Q: What does PBEsol give for the band of the Si-O stretch of O bonded to Hf and Si (mixed with the motion of the slab's own bonds; one mode per cell) at the reacting site after the step O-H* + Hf(MeCp)2Me(OMe) → O-Hf(MeCp)2(OMe)* + CH4 on Q³ α-cristobalite SiO2(101) surface (4.9 SiOH nm⁻²) (1.6 nm² cell) (remark: the product may have lower forms)?
A: The avg. bond length (stretching bonds) is 1.609 Å.

Task: estimate the transition-state theory on optB88-vdW//r²SCAN+rVV10 result for the reaction [C6H15O3Si]* + Hf(OtBu)4 → OtBu* + [C6H15O3Si]Hf(OtBu)3* (Hf(OtBu)4 = tetrakis(tert-butoxo)hafnium) at a full inhibitor layer of trimethoxy(propyl)silane (bound by Si(nPr)(OMe)3 → SiC6H15O3* + ½ H2; 1.9 per nm²) on clean Ru(0001) surface (1.57 nm² cell, gas at 10 Pa) (remark: not checked against measurements; a structure isn't fully relaxed; from a constrained structure, not a true saddle; the final products' energy is unknown; with estimated vibrations).
Answer: log10 of the net rate per site in s⁻¹ at 150 °C, ignoring competing reactions -24.7, log10 of the net rate per site in s⁻¹ at 250 °C, ignoring competing reactions -21.0 and log10 of the net rate per site in s⁻¹ at 350 °C, ignoring competing reactions -18.5

Task: estimate the PBEsol result for the band of the bend of OH bonded to two Hf (the highest in wavenumber of 5 such; one mode per cell) at the reacting site before the step O-H* + O-HfCl3* → (O)2HfCl2* + HCl (earlier: HfCl4 binds at O-H and loses Cl as HCl) on hydroxylated (-111) face of monoclinic-phase HfO2 with singly coordinated OH at 2.3 nm⁻² and bridging OH at 2.3 nm⁻² (1.3 nm² cell) (remark: not checked against measurements).
Answer: IR intensity per cell with the field normal to the surface 0.3 km/mol

Q: What does PBEsol ΔSCF on r²SCAN geometries give for the N_O–W_In pair in indium gallium zinc oxide (P2/m, No. 10) (Ga and Zn ordered in rows, charge +2, on the In site with 6 O at 2.17 to 2.23 Å and the O site with 1 Ga at 1.94 Å and 3 In at 2.21 to 2.23 Å, atom: N with 1 W at 1.80 Å, 1 Ga at 2.05 Å and 2 In at 2.41 to 2.42 Å, part of the defect) (remark: such values missed their lab check)?
A: The N 1s core-level shift with respect to N_O in the -1 charge state is 1.92 eV.